Calculated properties

Within r2SCAN+rVV10, triclinic cesium lead iodide (CsPbI$_{3}$) (P$\bar{1}$) is found to have a density of 4.92 g/cm³ and a cohesive energy of 2.79 eV/atom.